Calculated properties

crystal & symmetry & method & magnetization M [μB per atom] \\
\hline
orthorhombic IrCr2FeO8 & #65 & r2SCAN+U & 0.14 \\
CuRuO4 & Pnc2 & r2SCAN & 0.00 \\
monoclinic VCaO3 & #15 & r2SCAN+U & 0.00 \\
tetragonal PuBiYO2 & #107 & r2SCAN & 0.97 \\
tetragonal CoFeHf2 & #123 & r2SCAN & 0.29 \\
Cu2PuBr6 & P21/c & r2SCAN+rVV10 & 0.44 \\
NbFeNiIr & Pmmm & r2SCAN & 0.46 \\
hexagonal SnRhTi & #194 & r2SCAN & 0.00 \\